First-principles data

r2SCAN+rVV10 run on unmodified α-Al2O3(0001) surface, top Al atom (originally bonded to 3 O) carrying 1 dmae (the surface has 1 H on its O atoms; dmae = 2-dimethylaminoethoxide), surface area of 1.37 nm² per cell finished: Bader charge of the Al atom = 2.58 e, total Bader charge of the ligands = -0.85 e, outward displacement of the Al atom = 0.57 Å, length of the Al atom's shortest bond to the surface = 1.72 Å, number of the Al atom's remaining bonds to the surface = 3